Calculated properties

A neutral Pt monovacancy in monoclinic PtTiS3Se [Cm] (supercell size: 36 atoms, reference: pure elements) was studied in r2SCAN+rVV10 (remark: doubtful: it includes the strain energy of another functional's geometry), where its defect formation enthalpy ΔH_f equals 3.1 eV.

monoclinic Lu4Y4C3N [C2/m] was studied in DFT (r2SCAN), where its electronic DOS in a window of about ±0.4 eV centered on the Fermi energy equals 0.604 states/eV per atom and its ΔE_mix vs. R-3m Y8C3N and R-3m Lu8C3N equals 2.743 meV atom⁻¹.

Within DFT-PBEsol, the (10-11) surface of Co2ZnSn4 [R-3m] (3.6 Å film) (remark: doubtful) is found to have an electronic DOS in a window of about ±0.2 eV centered on the Fermi energy of 0.842 states/eV per atom.

Cd substituting for Sc in ScSH [P-6m2] (1 in 8) was studied in DFT (r2SCAN), where its unit-cell edge length a equals 3.533 Å, its unit cell dimension c equals 3.544 Å, its average distance from the dopant site to its 3 nearest neighbors equals 2.125 Å and its ΔV/V (per-atom volumes) equals 2.452 %.

O-site F (site 1 of 3) in orthorhombic Ga2CdO4 [Ama2] (on 1 of 24 sublattice sites) was studied in DFT-PBEsol, where its substitution energy equals -0.4 eV.

Within SCAN+rVV10, a neutral C interstitial in Ir7Zn [Fm-3m] (32-atom cell) (remark: doubtful) is found to have an electronic DOS in a window of about ±0.4 eV centered on the Fermi energy of 0.728 states/eV per atom.

Within DFT (r2SCAN), a neutral Ru monovacancy (site 1 of 3) in tetragonal Ga4CoRu3La2 [P-4m2] (30-site supercell) is found to have an average nearest-neighbor outward relaxation at the defect site of -0.267 Å and a largest atomic shift in the host crystal of 0.284 Å.

the triclinic Cs3Te2Se2 (110) surface [P-1] (slab thickness = 8.8 Å) was studied in hybrid DFT (HSE06) (remark: doubtful: it includes the strain energy of another functional's geometry), where its surface energy per unit area equals 0.0 J m-2.

A neutral native Al interstitial in monoclinic Al4MgO7 [C2/c] (48-site supercell) was studied in hybrid DFT (HSE06), where its largest atomic shift in the host crystal equals 0.599 Å.

cubic Mo13Ta3 [Pm-3m] was studied in hybrid DFT (HSE06), where its calculated E_g equals 0.0 eV.

triclinic IrLi2Br2Cl4 [P-1] was studied in rev-vdW-DF2, where its volume per atom equals 22 Å³ per atom.

the monoclinic Zn3Au2Sc2 (100) surface [C2/m] (slab thickness = 4.4 Å) was studied in hybrid DFT (HSE06) (remark: doubtful: it includes the strain energy of another functional's geometry), where its surface energy per unit area equals 1.3 J m-2.

Within hybrid DFT (HSE06), a neutral Hf monovacancy (3-fold site) in monoclinic GaHf4N2 [P21/m] (supercell size: 28 atoms, reference: pure elements) (remark: doubtful: it includes the strain energy of another functional's geometry) is found to have a defect formation enthalpy ΔH_f of 2.1 eV.

The (100) surface of Fr5Br4I [Immm] (7.9 Å film) was studied in DFT-PBEsol, where its IP equals 5.1 eV.

Al substituting for Zn (site 2 of 3) in Zn5SeTe4 [I-4m2] (1 in 15) was studied in DFT (r2SCAN), where its unit-cell edge length a equals 4.288 Å, its unit cell dimension c equals 30.18 Å, its average distance from the dopant site to its 4 nearest neighbors equals 2.659 Å and its ΔV/V (per-atom volumes) equals 1.474 %.

Within DFT (LDA), CoTe [P4/nmm] is found to have a calculated E_g of 0.0 eV.

Within DD-r2SCANH, a neutral S monovacancy (site 2 of 2) in tetragonal Zn4S3Te [P-4m2] (32-site supercell) is found to have a calculated maximum gap around the Fermi energy of 2.655 eV and a calculated occupied-unoccupied gap of 2.655 eV.

BaSrAl4S8 [C222] was studied in rSCAN, where its calculated E_g equals 4.2 eV.

Within DFT (LDA), the (100) surface of BaPtZn3 [I4mm] (8.8 Å film) (remark: doubtful: the cells may differ in a second way, such as a distortion that only some of them made, so their differences needn't come from the stated change) is found to have an electronic DOS in a window of about ±0.2 eV centered on the Fermi energy of 0.535 states/eV per atom.

Within TM, the trigonal Zn2MgN2 (11-20) surface [P-3m1] (slab thickness = 9.9 Å) is found to have an IP of 4.4 eV.

The (110) surface of LiPdH [P4/mmm] (15.6 Å film) was studied in DFT-PBEsol, where its electronic DOS in a window of about ±0.2 eV centered on the Fermi energy equals 0.155 states/eV per atom.

monoclinic Sn4Pb4S4TeSe3 [Cm] was studied in N12 (remark: doubtful: the gap is so narrow that the bands may be inverted), where its harmonic average of the effective mass of holes over crystal directions equals 0.123 m0.

Within r2SCAN+SOC, tetragonal Zn2AuCaGe [I4mm] is found to have an electronic DOS in a window of about ±0.4 eV centered on the Fermi energy of 0.311 states/eV per atom.

Within DFT-PBEsol, orthorhombic Au2EuGe2 [Fmmm] is found to have a magnetic moment per atom of 1.4 μ_B/atom.

Within hybrid DFT (HSE06), a neutral Ir monovacancy in monoclinic IrGe4 [C2/c] (30-site supercell) (remark: doubtful: the cells may differ in a second way, such as a distortion that only some of them made, so their differences needn't come from the stated change) is found to have an electronic DOS in a window of about ±0.4 eV centered on the Fermi energy of 0.241 states/eV per atom.

Mg-site Sc in rhombohedral Bi2FeMgO6 [R3] (on 1 of 4 sublattice sites) was studied in BEEF-vdW (remark: doubtful: it includes the strain energy of another functional's geometry), where its substitution energy equals -2.6 eV.

Neutral O in an interstitial position in orthorhombic Ni3PtFe4 [Pmma] (32-site supercell) was studied in DFT-PBEsol, where its electronic DOS in a window of about ±0.4 eV centered on the Fermi energy equals 0.896 states/eV per atom, its spin polarization near the Fermi level equals -23.04 %, its net spin magnetic moment per cell equals 50.27 Bohr magnetons and its largest local magnetic moment (spin contribution) equals 2.683 Bohr magnetons.

Within DFT-PBEsol, monoclinic NiHf5 [P2/m] is found to have a volume per atom of 20 Å³ per atom.

Within DFT-PBEsol, the (110) surface of TiMo3 [Fm-3m] (11.0 Å film) (remark: doubtful) is found to have an electronic DOS in a window of about ±0.2 eV centered on the Fermi energy of 0.872 states/eV per atom.

Within r2SCAN-L, Ti-site Hf in cubic W2Ti [Fd-3m] (on 1 of 8 sublattice sites) is found to have a substitution energy of -0.6 eV.

the tetragonal ZrHf4C5 (110) surface [I4/mmm] (slab thickness = 6.9 Å) was studied in r2SCAN+SOC, where its electronic DOS in a window of about ±0.2 eV centered on the Fermi energy equals 0.139 states/eV per atom.

rhombohedral In4P3Sb [R3m] was studied in DFT-PBEsol, where its B_0 equals 58 GPa.